* freestanding (001)-oriented tetragonal Hf0.5Zr0.5O2 (P42/nmc) thin film with a thickness of 4 cation layers, indices in the a, b, c = 3.6, 3.6, 5.2 Å setting, Hf/Zr alternating plane by plane, after adsorption of 2 H2O per side per 26 Å² cell: HSE06 on r2SCAN+rVV10 geometries (remark: the same calculation in r2SCAN+rVV10 missed its lab check; it may have no barrier to the lower form; only metastable) E_surf (mean of both faces, relative to the crystal and free H2O at 0 K) 0.12 J m-2, ΔE_ads per H2O vs. the bare slab (exothermic if negative) -0.931 eV
* freestanding (100)-oriented cubic Fm-3m HfO2 thin film with a thickness of 2 cation layers, bare slab, symmetry preserved: r2SCAN on r2SCAN+rVV10 geometries (remark: not checked against measurements; keeps its phase only while its symmetry is held) E_surf (mean of both faces) 3.06 J m-2, E − E(bulk monoclinic P21/c) 2661.0 meV per cation, unsigned vacuum potential jump ΔV_vac between opposite faces 0.00 eV
* a free-standing (010) film of 4 cation layers cut from polar orthorhombic (Pca21) ZrO2, polar axis c, with 2 H2O taken up on each face per 27 Å² cell: PBEsol on r2SCAN+rVV10 geometries (remark: the same calculation in r2SCAN+rVV10 missed its lab check; it may have no barrier to the lower form; only metastable) E_surf (mean of both faces, relative to the crystal and free H2O at 0 K) -0.18 J m-2, ΔE_ads per H2O vs. the bare slab (exothermic if negative) -1.562 eV